Simulation summary

| compound | case | method | remark | mean Ge ECoN | ⟨d_bond⟩ of Ge [Å] | mean net atomic charge of Ge from Bader analysis [e] | mean change of the bond vectors well away from the dopants [Å] |
|---|---|---|---|---|---|---|---|
| isolated slab with 6 metal-atom layers built from bulk ferroelectric Pca21 ZrO2 in the (001) orientation | polar axis c, 1×2 cell, with 2 × (OH⁻ added on the positive face and H⁺ added on the negative face), doped with 1 Ge for Zr per 53 Å² cell, dopants in the outermost cation layer at the polarization's positive face | r²SCAN+rVV10 | not checked against measurements | 4.7 | 1.847 | 2.43 | 0.00 |